First-principles data

r2SCAN+rVV10 predicts that h-BN (monolayer, free-standing), defect: Cr_N (remark: depends on the cell's size; a lower bound, as the guest's own compounds aren't counted; not checked against measurements) has a neutral dopant formation energy in B-rich conditions with bcc Cr as the dopant reference of 7.03 eV and a neutral dopant formation energy in N-rich conditions with bcc Cr as the dopant reference of 9.72 eV.
HSE06 hybrid DFT predicts that an extra Ni atom at an interstitial site inside free-standing monolayer InSe (remark: a hybrid suits the metal reservoir poorly; not checked against measurements) has a neutral-state formation energy with face-centred cubic nickel as the reference phase of 0.93 eV.
r2SCAN+rVV10 predicts that C-for-O substitution in a freestanding monolayer of SnO (remark: not checked against measurements) has a formation energy when neutral (from graphite and O2 gas) of 7.01 eV.
r2SCAN+rVV10 predicts that Ta substituting for W in free-standing monolayer 2H-WSe2 (remark: depends on the cell's size; not checked against measurements) has an E_form (neutral) relative to body-centered cubic Ta and W of -0.75 eV.